Simulation summary

We ran r2SCAN + Landauer transport on the (1 0 11)/[010] STGB in C11b MoSi2 (remark: this method missed its lab check on pure metals' clean boundaries; sensitive to the cell, as the crystal has few channels; may not be converged) and found that its AR is 12.9 fΩ m², its mean electron reflectance is 62.3 % and its Landauer conductance per unit cross-sectional area is 0.04825 ×10¹⁵ S/m². When the gas-phase reaction Zr(tBu)(OMe)3 → Zr(OMe)3 + tBu is calculated with a collision-limit estimate on ωB97M(2)//PBE0-D3(BJ) (remark: not checked against measurements), the upper limit of log10 k∞ (k∞ in s⁻¹) at 200 °C is -7.3, the upper limit of log10 k∞ (k∞ in s⁻¹) at 300 °C is -2.4 and the upper limit of log10 k∞ (k∞ in s⁻¹) at 400 °C is 1.0. We ran r2SCAN+rVV10 on Mg-doped antipolar orthorhombic Pbca HfO2 with 9.38% Mg on the cation sites and 4.69% charge-compensating O vacancies on the O sites (σ = 0, single SQS configuration, Hf29Mg3O61) and found that its average volume per cation is 32.88 Å³. We ran r2SCAN+rVV10 on the reaction Cl* + H* → HCl(g) (recombinative desorption) with one atom from each of two neighbouring top atoms that aren't dimerised (SiH-Cl and SiH-H) on otherwise H-covered Si(001)-2×1 under +3.0% in-plane strain (cell cross-section 2.51 nm² parallel to the surface) and found that its ZPE correction to the barrier is -0.09 eV and its ZPE correction to the reaction energy, with separated products as the final state is -0.07 eV. When the reaction O-Hf(NEtMe)3* + N2H4 → O-Hf(NEtMe)2(NHNH2)* + HNEtMe (co-reactant's ligand exchange; following O-H* + Hf(NEtMe)4 → O-Hf(NEtMe)3* + HNEtMe; the grafted Hf is bonded to one O and one OH of the surface) on α-cristobalite SiO2(101) with 4.9 single silanols per nm² (1.63 nm² cell) is calculated with r2SCAN+rVV10 (remark: not checked against measurements; other bonds change too), the E_rxn (separated products vs. separated reactants) is -1.33 eV and the energy of the adsorbed products relative to the separated reactants, before desorption is -1.24 eV. When atomic Cl adsorbate/Rh(111) system is calculated with r2SCAN+rVV10//rev-vdW-DF2 (remark: the same calculation in rev-vdW-DF2 missed its lab check on binding energies; the slab's lower magnetic state isn't used), the ΔG_ads (harmonic approximation, 200 °C, 10 Pa) is -2.80 eV, the ΔG_ads (harmonic approximation, 300 °C, 10 Pa) is -2.59 eV and the ΔG_ads (harmonic approximation, 400 °C, 10 Pa) is -2.38 eV. We ran rev-vdW-DF2 on NH* on Al-terminated θ-CuAl2(001) and found that its smallest bond length between N of the adsorbate and Al of the surface is 1.93 Å and its d_N–H of the adsorbed species is 1.03 Å. When a Ga atom (with a share of the trapped electrons; neighbours O at 1.87, 1.89 and 1.96 Å; nearest metal In at 2.63 Å; 1.69 Å from the defect) at an O vacancy (charge 0; the missing O was bonded to 2 In and 1 Ga; nearest metals Ga at 1.7 Å, In at 1.9 Å, In at 2.7 Å, In at 3.5 Å and In at 3.6 Å) in amorphous InGaZnO4 is calculated with LAK on r2SCAN geometries (remark: such values missed their lab check; a learned potential made the glass), the NQCC C_Q for Ga-71 is 19.6 MHz and the EFG asymmetry parameter η is 0.34. We ran r2SCAN-D4/SMD//B3LYP-D4 on the aqueous cleavage of the Si-H bond of SiH(SiH3)2-H (a cluster model of silicon) by OH⁻ with N(CH3)4⁺ (associative route in 1 M pre-associated etchant with 3 extra explicit solvent waters) (remark: this method missed its lab check; no saddle was found, so a constrained structure stands in for it) and found that its ΔG‡(TS2) with respect to the separated reactants for Si–H bond scission at 25 °C is 66.9 kJ/mol. We ran DFT-HSE06 on boron substituting for phosphorus in GaP (gallium phosphide) (remark: may be too deep) and found that its zero-phonon transition energy for electron capture by the q = -1 defect is 1.61 eV, its dFC (electron capture, initial charge state -1) is 0.26 eV, its ⟨ħω⟩ (e⁻ capture, initial q = -1) is 44 meV, its Huang–Rhys factor (lower bound) for electron capture in the -1 charge state is 5.8, its classical ΔEb for nonradiative electron capture at charge -1 is 1.78 eV and its photoluminescence peak energy for radiative recombination of a conduction-band electron with the defect in charge state -1 is 1.35 eV. When a Hf atom (in HfI3; bonded to 3 I, and to 2 O and 2 Ir of the surface) of reacted HfI4 (split into HfI3 (on Ir and O) and I (on Ir)) on (2×2) phase of fcc-site O on Ir(111) at 1/4 ML coverage (areal coverage of 0.98 per square nanometer) is calculated with r2SCAN+rVV10 (remark: other products may be lower), the vertical distance above the highest heavy atom of the adsorbate-free surface is 1.4 Å. When HfCl4 adsorbed on hydroxylated (-111) surface of monoclinic HfO2 with terminal and bridging OH coverages of 2.3 and 2.3 nm⁻², respectively (cell footprint 1.31 nm²) is calculated with HSE06-D3(BJ)//r2SCAN+rVV10 (remark: not checked against measurements), the ΔE_ads for the molecularly adsorbed state (negative = stable) is -3.24 eV. When the gas-phase reaction GaH2(vinyl) → GaH + C2H4 is calculated with CCSD(T)//PBE0-D3(BJ) (remark: not checked against measurements), the 298 K reaction enthalpy is 55.5 kJ/mol. When the reaction PH3(g) → PH2* + H* (dissociative adsorption) at the two atoms of one dimer (bare Si and bare Si) on clean Si(001)-(2×1) with a subsurface As atom under the reaction site (cell cross-section 2.36 nm² parallel to the surface) is calculated with transition-state theory on HSE06-D3(BJ)//r2SCAN+rVV10 (remark: r2SCAN+rVV10 missed its lab check on barriers; its electronic state is in doubt), the log10 of the reaction rate per free site in s⁻¹ from the gas at 1 Torr and 600 °C is 4.7, the log10 of the reaction rate per free site in s⁻¹ from the gas at 1 Torr and 800 °C is 4.3, the log10 of the reaction rate per free site in s⁻¹ from the gas at 1 Torr and 1000 °C is 4.1, the log10 k (s⁻¹) for barrier crossing from the adsorbed state, 400 °C is 6.5, the log10 k (s⁻¹) for barrier crossing from the adsorbed state, 600 °C is 7.9 and the log10 k (s⁻¹) for barrier crossing from the adsorbed state, 800 °C is 8.8. When Cu (copper) (Fm-3m, no. 225) (under uniaxial compression along [111], all other stress components relaxed) is calculated with DFT-r2SCAN (remark: past the first instability in r2SCAN), the σ_true (compression positive) at compressive strain ε = 14% is 29.3 GPa, the σ_true (compression positive) at compressive strain ε = 16% is 30.0 GPa, the σ_true (compression positive) at compressive strain ε = 18% is 29.4 GPa and the σ_true (compression positive) at compressive strain ε = 20% is 27.1 GPa. We ran HSE06 on r2SCAN geometries on an In atom (bonded to 6 O; 3.20 Å from the defect) at interstitial H (charge +1; as a hydroxyl; nearest metals Zn at 2.3 Å, Zn at 2.5 Å, In at 2.5 Å, In at 2.7 Å and In at 2.9 Å) in amorphous multicomponent oxide with In, Ga and Zn cations in a mole ratio of 5:1:6 (remark: such values missed their lab check, which had only other elements; a learned potential made the glass) and found that its ¹¹⁵In quadrupolar coupling constant C_Q is 256 MHz.